DFT results

Q: What does r2SCAN+rVV10 give for orthorhombic CdNa2S2 [Pbcn]?
A: The density is 3.16 g/cm³, the energy above competing phases is 30 meV/atom and the cohesive energy is 3.03 eV/atom.

Q: What does r2SCAN+D3 give for monoclinic PH3Cl3Br [Cm]?
A: The density is 2.38 g/cm³.

Q: What does r²SCAN give for MnRuF6 [R-3]?
A: The density is 4.34 g/cm³, the energy above competing phases is -18 meV/atom and the cohesive energy is 4.22 eV/atom.

Q: What does r²SCAN give for orthorhombic Li7ONTe [Imma]?
A: The density is 2.76 g/cm³, the energy above competing phases is 68 meV/atom and the cohesive energy is 3.17 eV/atom.

Q: What does r²SCAN give for tetragonal ZnGdBr5 [I-4]?
A: The density is 4.62 g/cm³ and the cohesive energy is 3.35 eV/atom.

Task: estimate the r²SCAN result for orthorhombic Cu5LiSi2 [Amm2].
Answer: density 6.76 g/cm³, energy above competing phases 66 meV/atom, cohesive energy 3.89 eV/atom and states at Fermi level 0.26 per eV per atom

Task: estimate the GGA-PBEsol result for tetragonal ZrYSb [I4/mmm].
Answer: density 6.86 g/cm³ and states at Fermi level 0.92 per eV per atom

Q: What does GGA-PBE give for Ba2SmWO6 [Fm-3m]?
A: The density is 7.47 g/cm³, the energy above competing phases is 29 meV/atom and the states at Fermi level is 0.28 per eV per atom.

Task: estimate the r2SCAN+rVV10 result for orthorhombic NSCl [Immm].
Answer: density 1.89 g/cm³, energy above competing phases 639 meV/atom and cohesive energy 2.62 eV/atom
Experimentally, NSCl (phase not stated) has a density of 2.09 g/cm³.

Task: estimate the r²SCAN result for CoFe2Se4 [P21/m].
Answer: density 4.83 g/cm³, cohesive energy 3.75 eV/atom and states at Fermi level 0.296 per eV per atom

Q: What does r2SCAN+U give for monoclinic ZnSr9O10 [C2/m] (no spin)?
A: The density is 4.89 g/cm³.

Task: estimate the GGA-PBE result for monoclinic VNa4O4F [Cc].
Answer: density 2.42 g/cm³, energy above competing phases 18 meV/atom and cohesive energy 4.60 eV/atom